DFT results

| Crystal | Symmetry | experimental value | Theory | Result |
|---|---|---|---|---|
| MnFeNiH3 | Cmmm | - | DFT-r2SCAN | density ρ 6.81 g cm⁻³; signed distance to the hull of all other phases (positive above) 101 meV/atom; atomization energy per atom 3.27 eV per atom; density of states at the Fermi energy 0.31 per eV per atom |
| BaMn2H6 | P6/mmm | - | DFT-r2SCAN | density ρ 4.10 g cm⁻³; signed distance to the hull of all other phases (positive above) -82 meV/atom; atomization energy per atom 2.84 eV per atom; density of states at the Fermi energy 0.24 per eV per atom |
| KCuS | Pnma | - | DFT-r2SCAN | density ρ 2.49 g cm⁻³; signed distance to the hull of all other phases (positive above) 12 meV/atom; atomization energy per atom 3.42 eV per atom |
| KLuTi2O6 | R3 | - | r2SCAN+U | density ρ 5.45 g cm⁻³; signed distance to the hull of all other phases (positive above) 54 meV/atom |
| Cs3FeO3 | P2_1/m | - | r2SCAN+rVV10 | density ρ 4.65 g cm⁻³; signed distance to the hull of all other phases (positive above) 56 meV/atom; atomization energy per atom 3.82 eV per atom |
| ScBN2 | I-42d | - | DFT-r2SCAN | density ρ 4.05 g cm⁻³; atomization energy per atom 6.23 eV per atom |
| NaH2BCO5 | P-1 | - | r2SCAN+rVV10 | density ρ 2.37 g cm⁻³; signed distance to the hull of all other phases (positive above) 47 meV/atom; atomization energy per atom 5.15 eV per atom |
| KUO3 | Pm-3m | - | DFT-r2SCAN | density ρ 6.77 g cm⁻³; atomization energy per atom 6.17 eV per atom |
| RbSrBr3 | Pm-3m | - | r2SCAN+rVV10 | density ρ 3.34 g cm⁻³; signed distance to the hull of all other phases (positive above) 99 meV/atom; atomization energy per atom 3.62 eV per atom |
| Hf2Ta2TeSe | Pmma | - | DFT-PBE | density ρ 10.75 g cm⁻³; signed distance to the hull of all other phases (positive above) 18 meV/atom; atomization energy per atom 6.28 eV per atom; density of states at the Fermi energy 0.70 per eV per atom |
| rock-salt YSe | Fm-3m | - | DFT-PBE | density ρ 5.81 g cm⁻³; signed distance to the hull of all other phases (positive above) -139 meV/atom; atomization energy per atom 5.18 eV per atom; density of states at the Fermi energy 0.53 per eV per atom |
| BeVF4 | Cmcm | - | r2SCAN+U | density ρ 3.29 g cm⁻³ |
| Na2AgAuS2 | Ibam | - | DFT-PBEsol | density ρ 4.86 g cm⁻³ |
| Fe3Cr8S16 | P-4m2 | - | DFT-r2SCAN | density ρ 3.72 g cm⁻³; signed distance to the hull of all other phases (positive above) -1 meV/atom; atomization energy per atom 4.23 eV per atom |
| CaSn2I6 | R-3m | - | r2SCAN+rVV10 | density ρ 4.72 g cm⁻³; signed distance to the hull of all other phases (positive above) 1 meV/atom; atomization energy per atom 2.95 eV per atom |
| Ta2BSe2 | P-3m1 | - | HSE06+D3 | density ρ 10.53 g cm⁻³ |
| K3NiF6 | P2_1/c | - | r2SCAN+U | density ρ 3.04 g cm⁻³; signed distance to the hull of all other phases (positive above) 4 meV/atom |
| OsAsSe | P2_1/c | density = 10.77 g/cm³ (arsenopyrite type, 298 K, X-ray density) | DFT-r2SCAN | density ρ 10.68 g cm⁻³; atomization energy per atom 4.80 eV per atom |
| Ti4MoSi2B | Fmmm | - | DFT-r2SCAN | density ρ 5.16 g cm⁻³; signed distance to the hull of all other phases (positive above) 38 meV/atom; atomization energy per atom 5.71 eV per atom; density of states at the Fermi energy 0.57 per eV per atom |
| KAuF4 | I4/mcm | density = 5.07 g/cm³ (KBrF4 type, powder, X-ray density) | DFT-r2SCAN | density ρ 5.07 g cm⁻³; signed distance to the hull of all other phases (positive above) -109 meV/atom; atomization energy per atom 3.26 eV per atom |
| WSe4 | C2/c | - | r2SCAN+rVV10 | density ρ 7.48 g cm⁻³; signed distance to the hull of all other phases (positive above) 151 meV/atom; atomization energy per atom 4.06 eV per atom; density of states at the Fermi energy 0.53 per eV per atom |
| Mg2FeSnO6 | R3 | - | r2SCAN+U | density ρ 4.98 g cm⁻³; signed distance to the hull of all other phases (positive above) 71 meV/atom |
| Ga9Pb2Bi9 | R3m | - | DFT-r2SCAN | density ρ 7.35 g cm⁻³; signed distance to the hull of all other phases (positive above) 33 meV/atom; atomization energy per atom 2.58 eV per atom; density of states at the Fermi energy 0.10 per eV per atom |
| CsMnBr3 | Pm-3m | CsMnBr3 (CsNiCl3 type, P63/mmc): density = 4.3 g/cm³ (298 K, pycnometry) | r2SCAN+U+rVV10 | density ρ 4.57 g cm⁻³; signed distance to the hull of all other phases (positive above) 24 meV/atom |